Task: estimate the r2SCAN+rVV10 result for C₂₀H₄₄Li₂N₄ (100) in P1̄, triclinic (terminated by H (out of 3 H), with 2 H (out of 3 H) and CH beneath).
Answer: outward displacement of the outermost H atoms relative to the slab centre 0.01 Å

Task: estimate the r²SCAN result for GaMgN (100) in P4/nmm, tetragonal (GaMgN-terminated, with GaMgN beneath).
Answer: WF 3.6 eV

Q: What does r²SCAN give for Al₄Ti₃C₆ (101̄4) in R3̄m, rhombohedral (terminated by a half layer of Ti, with Al and 2 C beneath)?
A: The outward displacement of the outermost Ti atoms relative to the slab centre is -0.46 Å.

Task: estimate the HSE06 result for the (001) facet of caesium tetrabromozincate (Cs₂ZnBr₄) in Pnma, orthorhombic (Cs-terminated, with 2 Br beneath, from the bulk band edges).
Answer: ionisation energy 6.6 eV

Q: What does r2SCAN with HSE06 band edges give for Vac(Sb) in weberite calcium pyroantimonate (site 4d at 0.25 0.25 0.75)?
A: The trap level Et − Ev (2-/1-) is 2.17 eV, the trap depth Ec − Et (2-/1-) is 1.61 eV, the trap level Et − Ev (5-/4-) is 2.81 eV and the trap depth Ec − Et (5-/4-) is 0.97 eV.

Q: What does r2SCAN with HSE06 band edges give for Hf(Y) in beta-yttrium trifluoride (in the growth that favours it most)?
A: The formation energy in the +1 charge state with the Fermi level at the valence band maximum is -6.66 eV, the formation energy in the 0 charge state with the Fermi level at the valence band maximum is 1.27 eV, the formation energy in the -2 charge state with the Fermi level at the valence band maximum is 20.11 eV and the formation energy in the -3 charge state with the Fermi level at the valence band maximum is 30.00 eV.

Task: estimate the r2SCAN with HSE06 band edges result for P(In) in ordered In₀.₅Al₀.₅P in I4̄2d, tetragonal (in the growth that favours it most).
Answer: formation energy in the +2 charge state with the Fermi level at the valence band maximum -0.17 eV, formation energy in the +1 charge state with the Fermi level at the valence band maximum 0.75 eV, formation energy in the 0 charge state with the Fermi level at the valence band maximum 2.04 eV, formation energy in the -1 charge state with the Fermi level at the valence band maximum 4.04 eV and formation energy in the -2 charge state with the Fermi level at the valence band maximum 6.42 eV

Task: estimate the HSE06 result for the Cl(C)-P(Si) complex in 4H-carborundum in P6₃mc, hexagonal (remark: shallow levels aren't counted).
Answer: minimum stable defect charge q -1 e

Q: What does HSE06 give for Vac(La) in AgLaSrSe₂S in Cmcm, orthorhombic (remark: further charges may be stable)?
A: The trap level Et − Ev (0/1+) is 0.93 eV, the trap depth Ec − Et (0/1+) is 1.38 eV, the trap level Et − Ev (3-/0) is 0.95 eV and the trap depth Ec − Et (3-/0) is 1.36 eV.

Task: estimate the r2SCAN with HSE06 band edges result for Vac(O) in CsTa₃O₁₂Se₂ in P3̄m1, trigonal (site 6i at 0.49 0.51 0.82, in the growth that favours it most) (remark: further charges may be stable).
Answer: formation energy in the +2 charge state with the Fermi level at the valence band maximum -3.44 eV, formation energy in the +1 charge state with the Fermi level at the valence band maximum -0.77 eV and formation energy in the 0 charge state with the Fermi level at the valence band maximum 1.71 eV

Q: What does r2SCAN+rVV10 with HSE06 band edges give for N(Se) in InCd₂AgSe₄ in I4̄2m, tetragonal (in the growth that favours it most) (remark: further charges may be stable)?
A: The formation energy with the Fermi level at midgap is 3.71 eV.

Q: What does r²SCAN give for FeMn₃B₄ (012) in Pm, monoclinic (terminated by 2 B, with MnFe beneath)?
A: The WF is 4.9 eV.